First-principles data

The reaction La-O-H* + SiH(NMe2)3 → La-O-SiH(NMe2)2* + HNMe2 (next cycle's ligand exchange; following O-H* + LaCp3 → O-La(C5H5)2* + CpH and then O-La(C5H5)2* + H2O → O-La(C5H5)(OH)* + CpH and then O-La(C5H5)(OH)* + H2O → O-La(OH)2* + CpH; the grafted La is bonded to two O and two OH of the surface) on (101)-oriented alpha-cristobalite SiO$_2$ with a silanol number of 4.9 OH/nm2 (all single silanols) (1.63 nm² cell) was studied in r²SCAN+rVV10 (remark: the reference surface relaxed to a lower form; the starting fragment isn't quite the equation's), where its energy of the slab's highest occupied state with respect to vacuum prior to reaction equals -6.91 eV, its energy of the slab's lowest unoccupied state relative to the vacuum level before reaction equals -1.11 eV, its vacuum-referenced highest occupied level of the reacted slab once any volatile product has desorbed equals -5.33 eV and its lowest unoccupied orbital energy of the slab on the vacuum scale after the step, once any gaseous product has left equals -0.46 eV.